* InGaSe3 (Cmc21, No. 36), isolated sheet, 1L: N12 (remark: doubtful: it includes the strain energy of another functional's geometry) energy of formation -0.52 eV/atom